First-principles data

With r2SCAN, we obtain for Ba5Mo2N7 (P-1) a volume of 20.4 Å³ per atom. With r2SCAN+U, we obtain for Li3V5O10 (P-1) a computed band gap of 1.02 eV. With r2SCAN, we obtain for MgCdSe2 (Pna21) an electronic permittivity by r2SCAN of 5.11. With r2SCAN+rVV10, averaged at 300 K, we obtain for YMoN3 (C2/c) a mean hole mass of 1.10 mₑ. Calculations on LiGaGeO4 (Imma) with Boltzmann equation in r2SCAN yield a share of the lattice thermal conductivity that is tunnelling between modes at 300 K by the Boltzmann equation in r2SCAN of 2.55 %, a ratio of the best direction's lattice thermal conductivity to the worst's at 300 K by the Boltzmann equation in r2SCAN of 1.25, a lattice thermal conductivity in its worst direction at 300 K by the Boltzmann equation in r2SCAN of 16.93 W/(m K), a mean width of the phonons, as a share of their frequency, at 300 K by the Boltzmann equation in r2SCAN of 1.36 % and a mean lattice thermal conductivity in r2SCAN at 300 K of 18.7 W/(m K). With r2SCAN+rVV10, we obtain for Ba8In8O19 (Cm) a shear modulus of 42 GPa and a Young's modulus of 111 GPa. With r2SCAN+U with independent particles and r2SCAN+U's gap, we obtain for V2SiO4 (Fd-3m) an electronic permittivity by independent particles of 4.48, an absorption coefficient at 589 nm of 0.00 per μm and a limiting solar efficiency of a film 30 nm thick of 3.51 %. With r2SCAN, we obtain for Sc5Pd4Si6 (Immm) a bulk modulus of 132 GPa. With r2SCAN, from the Fermi surface, we obtain for ZrAl3C3 (P6_3/mmc) a mean plasma frequency of 4.24 eV. Calculations on AuAsS (P21) with rev-vdW-DF2 yield an energy of formation of 0.07 eV per atom. Calculations on CrB-type YGe (Cmcm) with optB86b-vdW yield a volume of 22.4 Å³ per atom. Calculations on CaBiTaO5 (Pbca) with HSE06 yield a volume of 14.4 Å³ per atom. With r2SCAN, we obtain for ScNbGe (I4/mmm) an energy of formation of -0.71 eV per atom. With HSE06, we obtain for Cu2InAlSe4 (I-4) a computed least direct gap of 1.50 eV, a density of 5.19 g/cm³ and an energy above competing phases of 3 meV/atom. With r2SCAN+U, we obtain for ZnCr2O4 (Fd-3m) (temperature: 300, grain: 50) (remark: without scattering by spins) a lattice thermal conductivity in its best direction at 300 K by the Boltzmann equation in r2SCAN+U of 46.10 W/(m K), a mean lattice thermal conductivity with one isotope of each element at 300 K by the Boltzmann equation in r2SCAN+U of 47.80 W/(m K), a lattice thermal conductivity along a at 300 K by the Boltzmann equation in r2SCAN+U of 46.10 W/(m K), a lattice thermal conductivity along b at 300 K by the Boltzmann equation in r2SCAN+U of 46.10 W/(m K) and a lattice thermal conductivity along c at 300 K by the Boltzmann equation in r2SCAN+U of 46.10 W/(m K). Calculations on the PbGeS2(001) surface (Pmc2_1) with r2SCAN+rVV10 (remark: may be polar) yield a surface energy of 0.49 J/m². With r2SCAN with the gap of HSE06, with independent particles, we obtain for corundum-type Mg4Ta2O9 (P-3c1) a film's extinction coefficient k at 532 nm of 0.00 and a film's refractive index n at 532 nm of 1.93. Calculations on Ti3SiN2 (P6_3/mmc) (wavelength: 633, thickness: 10) with PBEsol yield a mean absorption of a small sphere in water from 400 to 700 nm of 18.3 μm² per μm³, a mean absorption of a small sphere in water from 700 to 1350 nm of 2.7 μm² per μm³ and a mean ε2 of the transitions between bands from 800 to 2500 nm of 58.4. With r2SCAN, for the best-conducting or the mean polarisation, we obtain for cubic BaFeO3 (Pm-3m) (remark: above a zero of ε1 at 0.90 eV that is too damped to count) an energy of the lowest plasmon for the best-conducting or the mean polarisation of 3.75 eV. Calculations on Sm2Ru (Pnma) with r2SCAN yield a volume of 25.0 Å³ per atom. With r2SCAN with the coupling to phonons, we obtain for ZrZnAl2 (P4/mmm) a Sommerfeld coefficient γ in r2SCAN, with any correction for spin-orbit coupling of 2.58 mJ/(mol K²). Calculations on MgBeSi2P4 (I-4) with HSE06 yield a volume of 18.7 Å³ per atom. Calculations on HfTa2N (P4/nmm) with Ziman's formula (on r2SCAN's electron-phonon coupling, with PBEsol's spin-orbit correction) yield a rise of the phonon-limited resistivity with temperature at 300 K in r2SCAN, with any correction for spin-orbit coupling of 0.366 % per K. With HSE06, we obtain for VS2Br2 (P-1) a computed band gap of 2.50 eV. Calculations on CaCu2O4 (I4_1/a) with HSE06, without spin-orbit coupling yield a computed band gap in the photodiode of 2.25 eV. With r2SCAN, we obtain for the (11-22) surface of V5Si3N (P63/mcm) a surface energy of 2.26 J/m². With r2SCAN+U, we obtain for BaFe(SO4)2 (P-1) (remark: the magnetic order is undecided) a largest atomic moment of 3.49 μB, a magnetisation of 0.00 T and a lead of parallel spins over the best other order of 0.0 meV per magnetic atom. With r2SCAN+rVV10, we obtain for KHg2Cl5 (P2_1/m) a lowest optical vibration at Γ of 18 cm⁻¹ and a highest vibration at Γ, with the longitudinal shift of 355 cm⁻¹. Calculations on the ZrRh3B(221) surface (Pm-3m) with r2SCAN yield a work function of 4.42 eV. With r2SCAN, we obtain for Na3HgF7 (Cm) (remark: the magnetic order is undecided) a net moment of 0.18 μB per atom. Calculations on Sc2HfN3 (C2/m) with r2SCAN yield a shear modulus of 183 GPa and a Young's modulus of 435 GPa. Calculations on InSn2Te3 (P-3m1) with r2SCAN, from the optical spectrum yield a plasma energy of the free electrons of 3.88 eV.